DFT results

Compound & Space group & System & Functional & DOS within ~0.4 eV of E_F [states/eV per atom] \\
\hline
ThAgPO & P4/nmm & neutral Th vacancy, 32-atom cell & PBEsol & 0.364 \\
PdAs2 & I4/mmm & neutral As interstitial, 27-atom cell & TPSS & 0.397 \\